DFT results

According to HSE06, monoclinic Au2ZnSiS2Se2 (C2) has a lowest q = 0 optical phonon frequency ν_opt (minus sign if imaginary) of 39.81 cm⁻¹.
At the PET-OMat-S (machine-learned potential) level, tetragonal Rh4ZnGe2 (P4/mmm) shows a lowest q = 0 optical phonon frequency ν_opt (minus sign if imaginary) of 105.6 cm⁻¹.
At the PBEsol level, monoclinic LaScGe2O7 (C2) shows a lowest q = 0 optical phonon frequency ν_opt (minus sign if imaginary) of 80.80 cm⁻¹, a relative permittivity ε_r (electronic contribution, averaged over directions) of 3.887 and a long-wavelength refractive index n_∞ averaged over polarisation directions of 1.972.
In the lab, KH (Fm-3m) shows a refractive index of 1.453 (at 589 nm, 298 K). At the r2SCAN level, KH (P63/mmc) shows a lowest q = 0 optical phonon frequency ν_opt (minus sign if imaginary) of 82.61 cm⁻¹, a relative permittivity ε_r (electronic contribution, averaged over directions) of 2.591, a long-wavelength refractive index n_∞ averaged over polarisation directions of 1.610 and a linear birefringence (e-ray index minus o-ray index) of -0.002.
At the PET-OMat-S (machine-learned potential) level, trigonal Cr2SiMoC4 (P3m1) shows a lowest q = 0 optical phonon frequency ν_opt (minus sign if imaginary) of 68.70 cm⁻¹.
According to PET-OMat-S (machine-learned potential), Al5P2As2Sb (R3m) has a lowest q = 0 optical phonon frequency ν_opt (minus sign if imaginary) of 43.74 cm⁻¹.
At the MACE-MPA-0 (machine-learned potential) level, orthorhombic Cs2Li4PSb (Pmm2) shows a lowest q = 0 optical phonon frequency ν_opt (minus sign if imaginary) of 24.39 cm⁻¹.
At the r²SCAN+D4 level, orthorhombic Al4GaN5 (Immm) (biaxially strained by -3.6% in the (001) plane, cell otherwise fixed) shows a lowest q = 0 optical phonon frequency ν_opt (minus sign if imaginary) of 194.9 cm⁻¹, a relative permittivity ε_r (electronic contribution, averaged over directions) of 4.905 and a long-wavelength refractive index n_∞ averaged over polarisation directions of 2.215.
At the rVV10 level, rhombohedral GeSb2Te4 (GST124) (R3m) (under +1.5% shear between [1-100] and [0001]) shows a lowest q = 0 optical phonon frequency ν_opt (minus sign if imaginary) of 31.22 cm⁻¹.
According to r2SCAN, monoclinic Cu2TiS3 (C2/m) has a lowest q = 0 optical phonon frequency ν_opt (minus sign if imaginary) of 38.48 cm⁻¹, a Tr(κ_L)/3 at 300 K of 1.182 W m⁻¹ K⁻¹ and a mean phonon thermal conductivity κ_ph at 300 K, excluding phonon-isotope scattering of 1.187 W m⁻¹ K⁻¹.
According to PBEsol, galena (lead(II) sulfide) (-0.5% strain applied along the [110] axis) has a lowest q = 0 optical phonon frequency ν_opt (minus sign if imaginary) of 68.37 cm⁻¹.
At the PET-OMAD-S+D3(BJ) (machine-learned potential) level, monoclinic N3SO2F (fluorosulfuryl azide) (Cc) shows a lowest q = 0 optical phonon frequency ν_opt (minus sign if imaginary) of 27.27 cm⁻¹.